Calculated properties

compound	symmetry	system	functional	remark	result
BiSbTe<sub>3</sub>	-	indium substituting for bismuth in a sheet, 1 of 4 replaced	HSE06@PBE	doubtful	calculated widest DOS gap near the Fermi level E<sub>F</sub> 0.861 eV
RuPt	P-6m2	(11-20) surface, 6.9 Å film	GGA-PBEsol	-	density of states within about 0.2 eV of the Fermi energy 1.513 states/eV per atom
Ni2GeSi	Pmc21	(010) surface, 5.6 Å film	LDA	-	mean nearest-neighbor separation 2.240 Å; vertical distance between the film's topmost and bottommost nuclei 4.015 Å; min. internuclear distance 2.205 Å
cubic Cs<sub>4</sub>SnPb<sub>3</sub>Br<sub>12</sub>	Im-3m, cubic	-	PET-OMat-S+D3(BJ) (machine-learned potential)	-	bulk elastic modulus 21 GPa